DFT results

At the PET-OMat-S (machine-learned potential) level, a (1 0 0)-oriented surface of CaMnBi$_2$ intermetallic (#129) (6.8 Å film) (remark: not the ground state) shows a surface formation energy of 0.52 J/m2.

At the GGA-PBE level, a (1 1 0)-oriented IrSbS surface (#31) (12.1 Å film) (remark: doubtful: it includes the strain energy of another functional's geometry) shows a surface formation energy of 0.92 J/m2.

According to LDA, the (10-10) surface of ZrS (P63/mmc) (5.8 Å film) (remark: doubtful: it includes the strain energy of another functional's geometry) has a surface formation energy of 1.37 J/m2.

According to r²SCAN, a (1 0 0)-oriented surface of magnesium iron fluoride (MgFeF$_4$) (#65) (10.0 Å film) (remark: doubtful: it includes the strain energy of another functional's geometry) has a surface formation energy of 0.58 J/m2.